compound  symmetry  method  result
orthorhombic Cs$_{2}$KLuAs$_{2}$  Ibam, no. 72  r²SCAN + SOC  valence spin splitting 0.00 meV; valence spin splitting coefficient α 0.00 eV Å; conduction spin splitting 0.00 meV; conduction spin splitting coefficient α 0.00 eV Å
orthorhombic LuTeCl  Pmmn, no. 59  r²SCAN+rVV10  field gradient Vzz (Cl) -5.13 ×10²¹ V/m²; field gradient's asymmetry (Cl) 0.79; quadrupole coupling size (Cl) 10.1 MHz; highest NQR line (Cl) 5.57 MHz